DFT results

Crystal & Case & Theory & Remark & Isotropic ²⁹Si hyperfine parameter A$_{iso}$ [MHz] & Axial component b of the ²⁹Si hyperfine tensor (A∥ = a + 2b) [MHz] \\
\hline
Si (silicon) & substitutional rhodium (Rh$_\text{Si}$), charge 0, spin 1/2, about C3v symmetry, nucleus: Si with 1 Rh at 2.30 Å and 3 Si at 2.35 to 2.39 Å, 3.9 Å from the atom with the most spin, mean of 3 alike & r2SCAN on HSE06 geometries & sensitive to the k-mesh; the isotropic part lacks core polarization & -4.51 & -2.53 \\